Calculated properties

| compound | system | functional | remark | result |
|---|---|---|---|---|
| 4H-SiC | Ge_i migration, path: the lowest for long-range travel within one plane, charge 0 | r²SCAN | not checked against measurements | migration energy 1.88 eV |
| nickel vacancy on the Al/Ni-terminated (211) face of NiAl in the CsCl structure | ideal bulk-truncated surface | GGA-PBEsol | the same calculation in r2SCAN missed its lab check on pure metals' adatoms | E_m (∥ [01-1]) 1.65 eV; total activation energy of diffusion (E_form + E_mig) in the [01-1] direction, stoichiometric crystal at 300 °C 1.82 eV |